We ran HSE06 + one-dimensional multiphonon theory on S_C–C_i in 4H-SiC (on the hexagonal site of C, net spin 1 μB at charge +1 and 0 μB at charge 0, in a metastable form at charge 0) (remark: from an extrapolated curve; such values missed their lab check badly, and real capture can be far faster) and found that its hole capture cross section by direct multiphonon emission at room temperature for the defect in charge state 0 is 9.4e-20 cm², its hole capture cross section by direct multiphonon emission at 150 K for the defect in charge state 0 is 6.7e-20 cm², its hole capture cross section by direct multiphonon emission at 450 K for the defect in charge state 0 is 1.9e-19 cm², its C_p (300 K, direct multiphonon capture, defect charge q = 0 before capture) is 8.6e-13 cm³/s and its activation energy of the hole capture cross section near 300 K for charge state 0 is 0.03 eV.
When H2 adsorbed on Si-terminated TaSi2(10-12) precovered with 5.2 Cl per nm² (1.53 nm² cell) is calculated with optB88-vdW//rev-vdW-DF2 (remark: the same calculation in rev-vdW-DF2 missed its lab check on clean surfaces), the E_ads (negative if bound) is -0.09 eV and the change in E_ads with respect to the pristine surface (positive = less strongly bound) is -0.02 eV.